r2SCAN meta-GGA run on LiCuRh2Te4 [P-3m1] finished: formation enthalpy = -0.46 eV per atom
r²SCANh run on NaLi3SiS4 [Aea2, no. 41] finished: formation enthalpy = -1.33 eV per atom
r2SCAN meta-GGA run on Sr2MnSbO6 [Fm-3m, no. 225] finished: formation enthalpy = -2.47 eV per atom
r²SCAN+D3 run on BaZn2BiSb [Pnma, no. 62] finished: formation enthalpy = -0.57 eV per atom
r2SCAN meta-GGA run on Si(SeO3)2 [P21, no. 4] finished: formation enthalpy = -1.40 eV per atom
r2SCAN meta-GGA run on RbNaBeF4 [P3m1, no. 156] finished: formation enthalpy = -3.25 eV per atom
r2SCAN meta-GGA run on MoFeP2 [P63/mmc, no. 194], non-spin-polarized finished: formation enthalpy = -0.48 eV per atom
r2SCAN meta-GGA run on cubic perovskite TlCdF3 finished: formation enthalpy = -2.25 eV per atom